First-principles data

According to r2SCAN molecular dynamics, the recoil ejection of F from the surface of Si0.5Ge0.5(100)-(2×1) with one H on each dimer atom, then H replaced by F at 6.5 per nm² (kick along the outward normal to the F atom, which has 1 F-Si bond to the surface and is outermost, 1.22 nm² cell at 0 K, one trajectory after a recoil of 4.745 eV, the departing fragment being the kicked atoms with any ligands that hung on them, less any that have broken away) (remark: may be off, as the trajectory didn't conserve energy well) has a height of the departing fragment above its starting position at 8.13 fs of 0.53 Å, a height of the departing fragment above its starting position at 18.5 fs of 1.03 Å, a height of the departing fragment above its starting position at 51.68 fs of 1.54 Å and a height of the departing fragment above its starting position at 102.69 fs of 2.01 Å.
According to r2SCAN molecular dynamics, the recoil ejection of HfS from the surface of rearranged form of bare monoclinic HfO2(001), then modified (O replaced by S: 2.8 per nm²) (kick along the outward normal to the group HfS as a whole with ligands that it shared with its neighbours, which has 4 Hf-O, 1 Hf-S and 1 S-Hf bonds to the surface and whose Hf lies 1.16 Å below the highest atom, 1.06 nm² cell at 0 K, one trajectory after a recoil of 18.43 eV, the departing fragment being the kicked atoms with any ligands that hung on them, less any that have broken away) has a height of the departing fragment above its starting position at 14.19 fs of 0.57 Å, a height of the departing fragment above its starting position at 26.15 fs of 1.01 Å, a height of the departing fragment above its starting position at 41.77 fs of 1.53 Å, a height of the departing fragment above its starting position at 59.04 fs of 2.03 Å, a height of the departing fragment above its starting position at 77.04 fs of 2.51 Å and a height of the departing fragment above its starting position at 101.03 fs of 3.05 Å.
According to r2SCAN molecular dynamics, the recoil ejection of MoO from the surface of Mo(110), with half a layer of O in threefold hollows (2×1), then modified (added F: 7.2 per nm²) (kick along the outward normal to the group MoO as a whole with ligands that it shared with its neighbours, which has 10 Mo-Mo, 1 Mo-F, 1 Mo-O and 2 O-Mo bonds to the surface and whose Mo lies 1.42 Å below the highest atom, 1.12 nm² cell at 0 K, one trajectory after a recoil of 15.35 eV, the departing fragment being the kicked atoms with any ligands that hung on them, less any that have broken away) has a height of the departing fragment above its starting position at 10.19 fs of 0.50 Å, a height of the departing fragment above its starting position at 22 fs of 1.00 Å, a height of the departing fragment above its starting position at 36.86 fs of 1.56 Å, a height of the departing fragment above its starting position at 50.81 fs of 2.05 Å, a height of the departing fragment above its starting position at 65.5 fs of 2.52 Å and a height of the departing fragment above its starting position at 84.01 fs of 3.01 Å.
According to r2SCAN molecular dynamics, the recoil ejection of SiF from the surface of β-Si3N4(0001) functionalized with 6.0 F/nm² and 6.0 NH/nm² (21.86 eV kick of the SiF group as a whole away from the surface along its normal, attached through 3 Si-N bonds, Si 1.28 Å below the topmost atom, 1.50 nm² cell at 0 K, one trajectory, fragment = kicked atoms with any co-departing ligands, minus dropped ones) has a height of the departing fragment above its starting position at 5.73 fs of 0.53 Å, a height of the departing fragment above its starting position at 11.63 fs of 1.03 Å, a height of the departing fragment above its starting position at 19.05 fs of 1.56 Å, a height of the departing fragment above its starting position at 27.44 fs of 2.05 Å, a height of the departing fragment above its starting position at 37.19 fs of 2.51 Å and a height of the departing fragment above its starting position at 52.19 fs of 3.04 Å.
At the r2SCAN molecular dynamics level, the recoil ejection of AlF from the surface of fluorinated α-Al2O3(0001), with 15.3 bridging F per nm², then modified (O replaced by 2 F: 2.9 per nm²) (kick along the outward normal to the group AlF as a whole, which has 5 Al-F bonds to the surface and whose Al lies 1.35 Å below the highest atom, 1.37 nm² cell at 0 K, one trajectory after a recoil of 6.767 eV, the departing fragment being the kicked atoms with any ligands that hung on them, less any that have broken away) (remark: may be off, as the trajectory didn't conserve energy well) shows a height of the departing fragment above its starting position at 164.28 fs of 3.53 Å and a height of the departing fragment above its starting position at 221.28 fs of 4.00 Å.
At the r2SCAN molecular dynamics level, the recoil ejection of SiCl3 from the surface of HCl-modified H-Si(111) (originally one H on each top Si, 5.2 HCl/nm² added) (kick along the outward normal to the group SiCl3 as a whole, which has 1 Si-Si bond to the surface and whose Si lies 1.72 Å below the highest atom, 1.15 nm² cell at 0 K, one trajectory after a recoil of 6.102 eV, the departing fragment being the kicked atoms with any ligands that hung on them, less any that have broken away) shows a height of the departing fragment above its starting position at 185.59 fs of 3.51 Å.
At the r2SCAN molecular dynamics level, the recoil ejection of In from the surface of amorphous InGaZnO4 with 2 F substituted for each O at 7.7 per nm², from the bare surface (kick along the outward normal to the In atom, which has 2 In-O and 4 In-F bonds to the surface and lies 1.78 Å below the highest atom, 1.16 nm² cell at 0 K, one trajectory after a recoil of 8.822 eV, the departing fragment being the kicked atoms with any ligands that hung on them, less any that have broken away) (remark: may be off, as the trajectory didn't conserve energy well; a learned potential made the glass) shows a height of the departing fragment above its starting position at 14.87 fs of 0.56 Å, a height of the departing fragment above its starting position at 31.3 fs of 1.09 Å, a height of the departing fragment above its starting position at 49.3 fs of 1.57 Å, a height of the departing fragment above its starting position at 70.3 fs of 2.01 Å, a height of the departing fragment above its starting position at 106.3 fs of 2.52 Å and a height of the departing fragment above its starting position at 166.31 fs of 3.01 Å.
According to r2SCAN molecular dynamics, the recoil ejection of AlCl2 from the surface of (100) surface of aluminum, initially bare, with 18.9 chlorine atoms added per square nanometer (2.353 eV kick of the AlCl2 group as a whole away from the surface along its normal, attached through 2 Al-Cl bonds, Al 1.30 Å below the topmost atom, 1.27 nm² cell at 0 K, one trajectory, fragment = kicked atoms with any co-departing ligands, minus dropped ones) (remark: may be off, as the trajectory didn't conserve energy well) has a height of the departing fragment above its starting position at 27.34 fs of 0.56 Å, a height of the departing fragment above its starting position at 58.51 fs of 1.04 Å, a height of the departing fragment above its starting position at 105.25 fs of 1.52 Å, a height of the departing fragment above its starting position at 362.38 fs of 2.01 Å, a height of the departing fragment above its starting position at 557.17 fs of 2.50 Å and a height of the departing fragment above its starting position at 716.89 fs of 3.01 Å.